Computed values

At the r²SCAN+rVV10 level, a surface Al atom (bonded to 9 Al, and to Co of the adsorbate; 0.1 Å above the adsorbate-free surface's top heavy atom) beside the adsorbed product of the step CoCp2 → Co(C5H5)* + C5H5* on clean Al(111) surface (adsorption density 0.91 nm⁻²) (remark: the product may have lower forms) shows a smallest bond length d(Al–Al) of 2.81 angstrom, a longest Al-Al bond distance of 2.96 angstrom and an Al–Co bond length to the adsorbate of 2.52 angstrom.